Relaxed structures from a DFT study of Ru on Zn's site in ZnO (P63mc)

They can include metastable forms and reference structures, such as a clean host or a free molecule. Learned potentials proposed many of the starting structures, and made any amorphous part.

A periodic cell (O70RuZn69, net moment 4 μB), relaxed in HSE06:
140
Lattice="0 11.2078 -5.2115 8.0885 -8.4059 -5.2115 -8.0885 -8.4059 -5.2115" pbc="T T T"
O -0.011 -9.374 -13.667
O -0.158 -3.592 -13.713
Ru 1.475 -4.754 -13.142
Zn -0.02 -7.52 -13.028
Zn -1.665 -4.664 -13.028
Zn -3.242 -1.861 -13.039
Zn 3.239 -1.857 -13.025
Zn -0.026 -1.776 -13.01
O -0.004 -13.051 -11.072
O -1.62 -10.268 -11.058
O 1.619 -10.27 -11.055
O -3.232 -7.463 -11.057
O 0.002 -7.479 -11.055
O -1.62 -4.667 -11.056
O -3.229 -1.872 -11.059
O -4.833 0.921 -11.074
O 3.241 -7.483 -11.044
O -0.003 -1.858 -11.04
O 3.235 -1.864 -11.048
O -1.615 0.938 -11.047
O 1.619 0.934 -11.049
O 4.854 0.936 -11.046
O 1.612 -4.674 -10.941
Zn -0.028 -14.918 -10.477
Zn -6.465 1.831 -10.479
Zn -1.623 -12.133 -10.425
Zn 1.617 -12.138 -10.427
Zn -0.001 -9.347 -10.423
Zn 1.619 -6.555 -10.408
Zn -1.61 -6.535 -10.43
Zn -3.239 -3.736 -10.429
Zn -0.013 -3.727 -10.406
Zn 3.238 -3.733 -10.423
Zn -4.849 -0.942 -10.431
Zn -1.625 -0.928 -10.418
Zn 1.621 -0.933 -10.418
Zn 4.855 -0.934 -10.427
Zn -3.236 1.87 -10.425
Zn 0.003 1.868 -10.42
Zn 3.235 1.868 -10.423
Zn 6.474 1.869 -10.431
O -3.242 -9.324 -8.458
O -1.614 -6.54 -8.452
O -3.229 -3.754 -8.453
O -6.471 -3.738 -8.457
O 6.462 -3.743 -8.456
O -4.83 -0.984 -8.454
O -6.428 1.658 -8.503
O -4.776 4.719 -8.486
O 1.609 4.672 -8.451
O -1.649 -12.096 -8.45
O 1.619 -12.128 -8.447
O 0.001 -9.337 -8.445
O 3.239 -9.339 -8.442
O -4.86 -6.537 -8.445
O 1.618 -6.548 -8.429
O 4.849 -6.538 -8.446
O -0.009 -3.73 -8.427
O 3.242 -3.728 -8.434
O -1.614 -0.934 -8.44
O 1.62 -0.932 -8.44
O 4.854 -0.928 -8.447
O -3.224 1.864 -8.445
O 0.008 1.866 -8.442
O 3.238 1.868 -8.444
O 6.484 1.875 -8.448
O -1.608 4.666 -8.445
O 4.82 4.676 -8.449
Zn -4.847 -10.277 -7.84
Zn 1.621 -10.262 -7.815
Zn 4.856 -10.269 -7.814
Zn -1.63 -10.241 -7.813
Zn -3.236 -7.463 -7.828
Zn -0.002 -7.472 -7.812
Zn 3.237 -7.473 -7.813
Zn -4.857 -4.666 -7.829
Zn -1.616 -4.68 -7.812
Zn 1.619 -4.669 -7.836
Zn 4.85 -4.673 -7.818
Zn -6.468 -1.873 -7.824
Zn -3.214 -1.896 -7.816
Zn 0.004 -1.864 -7.811
Zn 3.238 -1.864 -7.817
Zn 6.459 -1.883 -7.823
Zn -4.788 0.865 -7.802
Zn -1.605 0.934 -7.816
Zn 1.623 0.933 -7.814
Zn 4.857 0.938 -7.824
Zn -3.23 3.736 -7.816
Zn 0.001 3.734 -7.819
Zn 3.216 3.735 -7.82
Zn -1.622 6.535 -7.827
Zn 1.614 6.539 -7.828
O -3.233 -7.477 -5.853
O 6.457 -7.476 -5.853
O -4.859 -4.66 -5.854
O -0.011 9.329 -5.856
O -6.483 -7.478 -5.825
O -0.004 -7.475 -5.836
O 3.231 -7.474 -5.836
O -1.623 -4.676 -5.835
O 1.616 -4.671 -5.85
O 4.855 -4.67 -5.84
O -3.232 -1.874 -5.839
O 0.001 -1.867 -5.833
O 3.235 -1.864 -5.837
O -1.617 0.935 -5.837
O 1.619 0.934 -5.835
O -3.237 3.733 -5.84
O 0 3.733 -5.839
O 3.233 3.735 -5.841
O -1.622 6.535 -5.847
O 1.618 6.539 -5.849
Zn -4.844 -6.529 -5.234
Zn -1.622 -6.544 -5.209
Zn 1.613 -6.535 -5.219
Zn 4.845 -6.536 -5.214
Zn -3.239 -3.742 -5.208
Zn -0.001 -3.741 -5.223
Zn 3.232 -3.737 -5.226
Zn -4.849 -0.945 -5.207
Zn -1.619 -0.935 -5.216
Zn 1.618 -0.933 -5.21
Zn 4.854 -0.927 -5.223
Zn -3.236 1.87 -5.212
Zn 0.001 1.868 -5.211
Zn 3.237 1.869 -5.214
Zn -1.621 4.668 -5.222
Zn 1.616 4.673 -5.222
Zn -0.003 7.463 -5.221
O -3.231 -3.722 -3.233
O -0.004 -3.74 -3.243
O 3.228 -3.736 -3.247
O -1.619 -0.931 -3.239
O 1.615 -0.933 -3.228
O -0.001 1.868 -3.23
Zn -0.007 -1.875 -2.624
Zn -1.624 0.933 -2.619
Zn 1.615 0.934 -2.607
Zn -0.002 3.745 -2.626

A periodic cell (O70RuZn69, charge +2), relaxed in HSE06:
140
Lattice="0 11.2078 -5.2115 8.0885 -8.4059 -5.2115 -8.0885 -8.4059 -5.2115" pbc="T T T"
O 0.009 -9.344 -13.638
O -0.005 -3.731 -13.629
Zn 0.028 -7.458 -13.08
Zn 1.618 -4.697 -13.078
Zn -1.625 -4.664 -13.001
Zn -3.218 -1.879 -13.038
Zn 0.009 -1.858 -12.989
Zn 3.226 -1.858 -12.989
O 0.012 -13.08 -11.052
O 0.017 -7.465 -11.103
O 3.219 -7.465 -11.102
O 1.618 -4.691 -11.101
O -3.237 -1.858 -11.057
O -1.627 0.93 -11.056
O 4.863 0.93 -11.056
O -1.608 -10.272 -11.037
O 1.618 -10.279 -11.035
O -3.232 -7.47 -11.041
O -1.617 -4.669 -11.037
O 0.008 -1.867 -11.012
O 3.228 -1.867 -11.012
O -4.863 0.939 -10.973
O 1.618 0.922 -11.032
Ru -6.471 1.869 -10.769
Zn -0.083 -14.882 -10.357
Zn -1.611 -12.135 -10.418
Zn 1.618 -12.133 -10.396
Zn 0.011 -9.321 -10.429
Zn -1.594 -6.543 -10.436
Zn 1.618 -6.541 -10.424
Zn 0.017 -3.753 -10.435
Zn 3.219 -3.753 -10.435
Zn -3.225 -3.736 -10.418
Zn -4.845 -1.036 -10.366
Zn -1.615 -0.936 -10.417
Zn 1.618 -0.933 -10.372
Zn 4.851 -0.936 -10.416
Zn -3.144 1.912 -10.368
Zn 0.004 1.867 -10.429
Zn 3.231 1.867 -10.429
Zn 6.38 1.912 -10.367
O -6.47 1.871 -8.682
O -1.614 -6.544 -8.455
O 1.618 -6.54 -8.454
O 4.849 -6.544 -8.455
O 0.002 -3.75 -8.45
O 3.233 -3.75 -8.45
O -6.471 -3.735 -8.452
O -1.625 4.669 -8.454
O 4.861 4.669 -8.454
O -1.608 -12.146 -8.438
O 1.618 -12.144 -8.425
O -3.229 -9.338 -8.439
O 0.007 -9.335 -8.448
O 3.229 -9.335 -8.448
O -4.846 -6.531 -8.443
O -3.235 -3.727 -8.442
O 6.471 -3.727 -8.443
O -4.862 -0.938 -8.427
O -1.632 -0.929 -8.438
O 1.618 -0.931 -8.354
O 4.868 -0.929 -8.438
O -3.237 1.876 -8.427
O -0.013 1.874 -8.446
O 3.249 1.874 -8.446
O 6.473 1.875 -8.427
O -4.848 4.675 -8.417
O 1.618 4.667 -8.448
Zn -4.782 -10.318 -7.871
Zn -0.042 -1.897 -7.854
Zn 3.278 -1.897 -7.853
Zn -4.88 0.948 -7.868
Zn -1.593 -10.277 -7.829
Zn 1.618 -10.273 -7.809
Zn 4.829 -10.277 -7.828
Zn -3.222 -7.464 -7.825
Zn 0.005 -7.471 -7.82
Zn 3.231 -7.471 -7.82
Zn -1.622 -4.678 -7.83
Zn 1.618 -4.682 -7.819
Zn 4.858 -4.678 -7.83
Zn -4.849 -4.649 -7.819
Zn -6.471 -1.882 -7.786
Zn -3.239 -1.868 -7.797
Zn 6.475 -1.868 -7.796
Zn -1.619 0.933 -7.803
Zn 4.855 0.933 -7.802
Zn 1.618 0.988 -7.849
Zn -3.227 3.742 -7.79
Zn -0.006 3.745 -7.825
Zn 3.242 3.745 -7.825
Zn -1.635 6.527 -7.827
Zn 1.618 6.523 -7.828
O -6.471 -7.481 -5.758
O -3.25 -7.476 -5.841
O -0.004 -7.477 -5.842
O 3.24 -7.477 -5.841
O 6.485 -7.476 -5.841
O -4.865 -4.674 -5.84
O -1.633 -4.671 -5.846
O 1.618 -4.676 -5.838
O 4.868 -4.671 -5.846
O -3.245 -1.866 -5.825
O -0.017 -1.878 -5.821
O 3.252 -1.878 -5.82
O -1.622 0.936 -5.83
O 1.618 0.959 -5.818
O -3.236 3.737 -5.825
O -0.005 3.75 -5.844
O 3.241 3.749 -5.844
O -1.616 6.548 -5.845
O 1.618 6.55 -5.845
O 0.011 9.345 -5.76
Zn 1.618 -0.931 -5.633
Zn 1.618 -6.551 -5.217
Zn -1.607 -6.533 -5.219
Zn 4.842 -6.533 -5.219
Zn -0.007 -3.768 -5.225
Zn 3.242 -3.768 -5.225
Zn -3.242 -3.729 -5.206
Zn -4.864 -0.915 -5.217
Zn -1.644 -0.923 -5.213
Zn 4.879 -0.923 -5.212
Zn -3.258 1.863 -5.225
Zn -0.027 1.893 -5.217
Zn 3.262 1.893 -5.217
Zn -1.628 4.67 -5.206
Zn 1.618 4.658 -5.218
Zn -0.007 7.37 -5.154
Zn -4.77 -6.476 -5.146
O -3.245 -3.74 -3.227
O -0.002 -3.745 -3.237
O 3.237 -3.745 -3.237
O -1.623 -0.932 -3.228
O -0.007 1.875 -3.232
Zn -0.071 -1.912 -2.659
Zn 1.618 1.021 -2.657
Zn -1.631 0.942 -2.614
Zn -0.004 3.756 -2.608
O 1.618 -0.933 -2.465

A periodic cell (O70RuZn69, charge +1, net moment 1 μB), relaxed in HSE06:
140
Lattice="0 11.2078 -5.2115 8.0885 -8.4059 -5.2115 -8.0885 -8.4059 -5.2115" pbc="T T T"
O 0.012 -9.337 -13.653
O -0.02 -3.73 -13.621
Zn 0.044 -7.445 -13.104
Zn 1.609 -4.709 -13.099
Zn -1.633 -4.668 -13.002
Zn -3.216 -1.89 -13.025
Zn 0.007 -1.861 -12.997
Zn 3.228 -1.867 -13.006
O -1.611 -10.262 -11.052
O 0.019 -7.468 -11.112
O 3.229 -7.471 -11.099
O 1.62 -4.693 -11.107
O -3.203 -1.912 -11.05
O -1.579 0.921 -11.053
O 4.848 0.941 -11.051
O -0.016 -13.051 -11.048
O 1.621 -10.28 -11.041
O -3.241 -7.468 -11.043
O -1.612 -4.688 -11.033
O 0.018 -1.873 -11.018
O 3.235 -1.867 -11.025
O -4.683 0.801 -11.017
O 1.628 0.925 -11.038
Ru -6.372 1.839 -10.775
Zn -0.105 -14.883 -10.368
Zn -1.631 -12.122 -10.417
Zn 1.607 -12.139 -10.405
Zn 0.013 -9.323 -10.44
Zn -1.594 -6.56 -10.437
Zn 1.622 -6.545 -10.438
Zn -3.225 -3.77 -10.407
Zn 0.017 -3.758 -10.443
Zn 3.22 -3.751 -10.445
Zn -4.817 -1.053 -10.37
Zn -1.611 -0.945 -10.42
Zn 1.625 -0.932 -10.388
Zn 4.855 -0.925 -10.424
Zn -3.143 1.873 -10.381
Zn 0.022 1.872 -10.421
Zn 3.233 1.877 -10.424
Zn 6.404 1.925 -10.384
O -6.432 1.856 -8.658
O -3.201 -9.339 -8.452
O 0.019 -9.334 -8.458
O 3.237 -9.333 -8.453
O -1.621 -6.554 -8.452
O 1.611 -6.54 -8.462
O 4.84 -6.537 -8.463
O -0.002 -3.751 -8.453
O 3.226 -3.745 -8.457
O -1.627 4.676 -8.451
O -1.613 -12.145 -8.437
O 1.617 -12.143 -8.429
O -4.86 -6.538 -8.432
O -6.478 -3.741 -8.445
O -3.237 -3.746 -8.432
O 6.465 -3.723 -8.449
O -4.848 -0.961 -8.416
O -1.623 -0.937 -8.437
O 1.619 -0.932 -8.376
O 4.861 -0.926 -8.441
O -3.218 1.873 -8.425
O -0.001 1.874 -8.439
O 3.241 1.875 -8.44
O 6.47 1.876 -8.425
O -4.856 4.672 -8.433
O 1.609 4.673 -8.444
O 4.847 4.66 -8.449
Zn -4.859 0.932 -7.874
Zn -4.732 -10.351 -7.833
Zn -1.579 -10.276 -7.821
Zn 1.627 -10.273 -7.814
Zn 4.841 -10.272 -7.821
Zn -3.238 -7.476 -7.815
Zn 0.001 -7.474 -7.82
Zn 3.227 -7.469 -7.825
Zn -4.859 -4.66 -7.809
Zn -1.619 -4.689 -7.824
Zn 1.614 -4.682 -7.825
Zn 4.854 -4.673 -7.836
Zn -6.475 -1.879 -7.799
Zn -3.228 -1.884 -7.794
Zn -0.027 -1.897 -7.846
Zn 3.27 -1.891 -7.848
Zn 6.482 -1.858 -7.816
Zn -1.61 0.927 -7.806
Zn 4.857 0.938 -7.808
Zn 1.621 0.971 -7.834
Zn -3.238 3.742 -7.808
Zn -0.012 3.747 -7.822
Zn 3.227 3.745 -7.814
Zn -1.627 6.536 -7.819
Zn 1.617 6.536 -7.815
O 4.852 -4.66 -5.854
O -3.274 -7.488 -5.832
O -0.019 -7.472 -5.84
O 3.212 -7.467 -5.845
O -6.578 -7.402 -5.78
O 6.43 -7.448 -5.843
O -4.87 -4.679 -5.831
O -1.632 -4.676 -5.841
O 1.604 -4.671 -5.845
O -3.236 -1.877 -5.822
O -0.009 -1.877 -5.819
O 3.246 -1.874 -5.821
O -1.619 0.93 -5.832
O 1.613 0.947 -5.811
O -3.233 3.742 -5.835
O -0.009 3.747 -5.844
O 3.226 3.74 -5.834
O 1.615 6.55 -5.836
O -1.607 6.56 -5.84
O -0.054 9.394 -5.778
Zn 1.619 -0.935 -5.536
Zn -4.867 -6.524 -5.183
Zn -1.639 -6.542 -5.217
Zn 1.598 -6.54 -5.212
Zn 4.813 -6.519 -5.214
Zn -0.015 -3.762 -5.208
Zn 3.229 -3.764 -5.225
Zn -3.25 -3.744 -5.201
Zn -4.857 -0.923 -5.223
Zn -1.639 -0.927 -5.204
Zn 4.877 -0.921 -5.215
Zn -3.252 1.867 -5.233
Zn -0.027 1.891 -5.211
Zn 3.25 1.884 -5.199
Zn -1.625 4.686 -5.213
Zn 1.606 4.669 -5.209
Zn 0.002 7.468 -5.19
O 3.245 -3.773 -3.25
O -3.243 -3.736 -3.223
O 0 -3.729 -3.227
O -1.618 -0.927 -3.229
O -0.019 1.878 -3.238
Zn -0.052 -1.886 -2.602
Zn -1.638 0.945 -2.607
Zn 1.596 1.013 -2.599
Zn -0.014 3.752 -2.6
O 1.672 -0.949 -2.527

A periodic cell (O70RuZn69, charge +2, net moment 4 μB), relaxed in HSE06:
140
Lattice="0 11.2078 -5.2115 8.0885 -8.4059 -5.2115 -8.0885 -8.4059 -5.2115" pbc="T T T"
O 0.01 -9.358 -13.641
O -0.017 -3.726 -13.633
Zn -0.027 -7.492 -13.089
Zn 1.618 -4.632 -13.089
Zn -1.635 -4.661 -13.009
Zn -3.22 -1.883 -13.039
Zn 0.002 -1.847 -12.997
Zn 3.233 -1.847 -12.996
O -0.006 -13.046 -11.056
O 0.022 -7.464 -11.128
O 3.214 -7.464 -11.127
O 1.618 -4.699 -11.128
O -3.217 -1.891 -11.063
O -1.594 0.928 -11.066
O 4.83 0.928 -11.066
O -1.617 -10.259 -11.043
O 1.618 -10.275 -11.043
O -3.235 -7.472 -11.045
O -1.61 -4.682 -11.046
O 0.013 -1.872 -11.019
O 3.223 -1.872 -11.019
O 1.618 0.92 -11.042
O -4.744 0.865 -10.946
Ru -6.47 1.874 -10.73
Zn -0.088 -14.862 -10.375
Zn -1.626 -12.122 -10.421
Zn 1.618 -12.133 -10.406
Zn 0.01 -9.324 -10.441
Zn -1.595 -6.551 -10.443
Zn 1.618 -6.542 -10.436
Zn -3.22 -3.755 -10.421
Zn 0.015 -3.757 -10.448
Zn 3.22 -3.757 -10.448
Zn -4.83 -1.051 -10.382
Zn -1.615 -0.937 -10.431
Zn 1.618 -0.932 -10.38
Zn 4.851 -0.937 -10.431
Zn -3.129 1.903 -10.385
Zn 0.014 1.874 -10.435
Zn 3.221 1.874 -10.435
Zn 6.364 1.903 -10.385
O -6.471 1.871 -8.795
O 0.009 -9.331 -8.463
O 3.227 -9.331 -8.463
O -1.611 -6.548 -8.464
O 1.618 -6.538 -8.47
O 4.846 -6.548 -8.464
O 0.005 -3.756 -8.465
O 3.23 -3.755 -8.464
O -6.471 -3.749 -8.453
O -0.011 1.878 -8.452
O 3.246 1.878 -8.452
O -1.617 4.669 -8.459
O 4.852 4.669 -8.459
O -1.616 -12.14 -8.442
O 1.618 -12.145 -8.432
O -3.239 -9.337 -8.437
O -4.848 -6.54 -8.437
O -3.228 -3.735 -8.446
O 6.463 -3.735 -8.446
O -4.863 -0.952 -8.43
O -1.634 -0.927 -8.45
O 1.618 -0.931 -8.356
O 4.87 -0.927 -8.45
O -3.229 1.879 -8.432
O 6.465 1.879 -8.432
O -4.836 4.68 -8.422
O 1.618 4.668 -8.449
Zn -0.048 -1.903 -7.872
Zn 3.284 -1.903 -7.872
Zn -4.826 0.914 -7.877
Zn 1.618 0.992 -7.858
Zn -4.738 -10.342 -7.79
Zn -1.588 -10.27 -7.833
Zn 1.618 -10.272 -7.819
Zn 4.824 -10.27 -7.833
Zn -3.217 -7.463 -7.82
Zn 0.009 -7.47 -7.825
Zn 3.227 -7.47 -7.825
Zn -1.615 -4.684 -7.832
Zn 1.618 -4.682 -7.821
Zn 4.85 -4.684 -7.831
Zn -4.842 -4.649 -7.819
Zn -6.471 -1.896 -7.793
Zn -3.232 -1.877 -7.803
Zn 6.467 -1.877 -7.803
Zn -1.609 0.932 -7.808
Zn 4.845 0.932 -7.807
Zn -3.218 3.745 -7.798
Zn -0.003 3.745 -7.821
Zn 3.239 3.745 -7.821
Zn -1.633 6.523 -7.827
Zn 1.618 6.521 -7.82
O -1.636 6.515 -5.852
O -3.237 -7.47 -5.841
O 0.003 -7.471 -5.85
O 3.232 -7.471 -5.85
O 6.472 -7.47 -5.841
O -1.622 -4.666 -5.849
O 1.618 -4.671 -5.842
O 4.857 -4.666 -5.849
O -4.847 -4.64 -5.844
O -3.236 -1.853 -5.832
O -0.018 -1.88 -5.839
O 3.254 -1.88 -5.838
O -1.619 0.934 -5.834
O 1.618 0.956 -5.828
O -3.243 3.724 -5.834
O -0.006 3.737 -5.842
O 3.241 3.737 -5.842
O 1.618 6.533 -5.842
O -6.471 -7.339 -5.73
Zn 1.618 -0.935 -5.69
O -0.109 9.271 -5.734
Zn -4.765 -6.456 -5.164
Zn -1.6 -6.53 -5.223
Zn 1.618 -6.543 -5.216
Zn 4.836 -6.53 -5.223
Zn -0.002 -3.759 -5.221
Zn 3.237 -3.76 -5.22
Zn -3.227 -3.716 -5.21
Zn -4.863 -0.918 -5.229
Zn -1.631 -0.923 -5.21
Zn 4.867 -0.923 -5.21
Zn -3.258 1.855 -5.232
Zn -0.021 1.882 -5.211
Zn 3.256 1.882 -5.211
Zn 1.618 4.648 -5.218
Zn -1.634 4.651 -5.209
Zn -0.023 7.355 -5.171
O -3.237 -3.734 -3.231
O 0.005 -3.737 -3.233
O 3.231 -3.737 -3.233
O -1.614 -0.931 -3.226
O -0.005 1.865 -3.226
Zn -0.114 -1.937 -2.578
Zn -1.636 0.943 -2.608
Zn 1.618 1.071 -2.578
Zn -0.01 3.756 -2.608
O 1.618 -0.93 -2.311

A periodic cell (O70RuZn69, charge +1, net moment 5 μB), relaxed in HSE06:
140
Lattice="0 11.2078 -5.2115 8.0885 -8.4059 -5.2115 -8.0885 -8.4059 -5.2115" pbc="T T T"
O -0.008 -9.362 -13.671
O -0.06 -3.702 -13.689
Zn -0.047 -7.525 -13.031
Zn -1.682 -4.686 -13.027
Ru 1.616 -4.673 -13.045
Zn -3.244 -1.865 -13.036
Zn -0.021 -1.806 -13.027
Zn 3.252 -1.806 -13.027
O -0.004 -13.062 -11.062
O -1.622 -10.269 -11.062
O 1.616 -10.267 -11.061
O -3.234 -7.468 -11.055
O 0.002 -7.469 -11.064
O 3.229 -7.469 -11.064
O -1.609 -4.672 -11.061
O -3.227 -1.875 -11.058
O 0.003 -1.875 -11.06
O 3.229 -1.875 -11.06
O -4.842 0.924 -11.059
O -1.612 0.93 -11.056
O 1.616 0.925 -11.06
O 4.844 0.93 -11.056
O 1.616 -4.672 -10.999
Zn -0.03 -14.927 -10.501
Zn -6.473 1.834 -10.503
Zn -1.629 -12.133 -10.434
Zn 1.616 -12.132 -10.44
Zn -0.006 -9.346 -10.43
Zn 1.616 -6.591 -10.385
Zn -1.62 -6.541 -10.424
Zn -3.241 -3.74 -10.43
Zn -0.045 -3.711 -10.381
Zn 3.276 -3.711 -10.381
Zn -4.851 -0.95 -10.44
Zn -1.621 -0.932 -10.425
Zn 1.616 -0.931 -10.417
Zn 4.852 -0.932 -10.426
Zn -3.227 1.862 -10.437
Zn 0.004 1.863 -10.424
Zn 3.228 1.863 -10.424
Zn 6.459 1.862 -10.437
O -1.632 -12.13 -8.455
O 1.616 -12.147 -8.455
O -3.236 -9.336 -8.452
O 0 -9.34 -8.454
O 3.232 -9.34 -8.454
O -1.611 -6.538 -8.451
O 4.842 -6.538 -8.451
O -6.473 -3.739 -8.455
O -3.228 -3.744 -8.454
O 6.459 -3.744 -8.454
O -4.849 -0.956 -8.459
O -6.473 1.797 -8.479
O -3.24 1.867 -8.452
O 6.471 1.867 -8.452
O -4.797 4.703 -8.478
O -1.604 4.673 -8.451
O 4.835 4.673 -8.451
O -4.854 -6.539 -8.435
O 1.616 -6.54 -8.434
O -0.001 -3.733 -8.429
O 3.233 -3.733 -8.429
O -1.615 -0.936 -8.449
O 1.616 -0.935 -8.445
O 4.846 -0.935 -8.45
O 0 1.865 -8.446
O 3.231 1.865 -8.446
O 1.616 4.67 -8.447
Zn -4.847 -10.278 -7.834
Zn -1.622 -10.262 -7.823
Zn 1.616 -10.266 -7.824
Zn 4.854 -10.262 -7.823
Zn -3.228 -7.473 -7.832
Zn -0.004 -7.479 -7.81
Zn 3.236 -7.479 -7.81
Zn -4.853 -4.662 -7.836
Zn -1.62 -4.677 -7.811
Zn 1.616 -4.672 -7.806
Zn 4.851 -4.677 -7.811
Zn -6.473 -1.877 -7.828
Zn -3.225 -1.881 -7.827
Zn 0.001 -1.86 -7.804
Zn 3.23 -1.86 -7.804
Zn 6.457 -1.881 -7.827
Zn -4.81 0.881 -7.819
Zn -1.609 0.929 -7.821
Zn 1.616 0.932 -7.811
Zn 4.841 0.929 -7.821
Zn -3.175 3.72 -7.815
Zn 0.011 3.731 -7.819
Zn 3.221 3.731 -7.819
Zn -1.613 6.541 -7.824
Zn 1.616 6.537 -7.826
O -4.853 -4.656 -5.85
O -3.235 -1.863 -5.85
O -6.473 -7.472 -5.811
O -3.224 -7.477 -5.847
O 0.002 -7.479 -5.839
O 3.23 -7.479 -5.839
O 6.456 -7.477 -5.847
O -1.618 -4.672 -5.838
O 1.616 -4.673 -5.835
O 4.85 -4.672 -5.838
O 0 -1.866 -5.831
O 3.232 -1.866 -5.831
O -1.622 0.938 -5.843
O 1.616 0.932 -5.832
O -3.248 3.734 -5.849
O -0.004 3.73 -5.84
O 3.236 3.73 -5.84
O -1.63 6.531 -5.846
O 1.616 6.534 -5.846
O -0.014 9.33 -5.847
Zn -4.827 -6.522 -5.289
Zn -1.607 -6.538 -5.218
Zn 1.616 -6.54 -5.212
Zn 4.838 -6.538 -5.218
Zn -3.228 -3.727 -5.223
Zn 0 -3.736 -5.214
Zn 3.231 -3.736 -5.214
Zn -4.851 -0.941 -5.219
Zn -1.619 -0.931 -5.219
Zn 1.616 -0.933 -5.201
Zn 4.851 -0.931 -5.219
Zn -3.237 1.864 -5.212
Zn -0.002 1.865 -5.209
Zn 3.233 1.865 -5.209
Zn -1.616 4.666 -5.219
Zn 1.616 4.666 -5.223
Zn -0.006 7.456 -5.229
O -3.225 -3.724 -3.244
O 0 -3.736 -3.237
O 3.232 -3.736 -3.237
O -1.621 -0.93 -3.24
O 1.616 -0.932 -3.217
O -0.003 1.867 -3.223
Zn -0.01 -1.872 -2.622
Zn -1.629 0.933 -2.621
Zn 1.616 0.936 -2.611
Zn -0.004 3.744 -2.625
